According to HSE06+BSE, rhombohedral cesium hexafluorotantalate (space group No. 166) (at the lattice parameters of RbTaF<sub>6</sub>) has a binding energy E<sub>b</sub> of the lowest-energy direct exciton of 4.063 eV, a lowest dipole-allowed exciton energy of 4.965 eV, a reflectivity at 589 nm of 4.733 % and an index of refraction at 589 nm of 1.556. According to PBEsol+SOC, RbFeGaF6 (space group P312) (+2.4% shear strain between [0001] and [1-100]) has a magnetic moment per atom of 0.44 Bohr magnetons per atom. At the HISS+SOC level, SrTl2Se2O8 (space group R-3m) shows an effective mass of electrons of 1.18 m₀. At the DFT (PBEsol) level, tetragonal Ag1 Mo1 Nb2 Ru4 (space group No. 123) (under biaxial strain of -3% in the (001) plane) shows an electronic density of states near the Fermi level (within about 0.2 eV) of 0.909 states/eV per atom and an average of the two in-plane principal stresses (tension taken as positive) of -1.105 GPa.